r²SCAN run on tetragonal Ca2GaNbO6 (I4/m, No. 87) (remark: without LO-TO splitting) finished: top optical phonon = 846 cm-1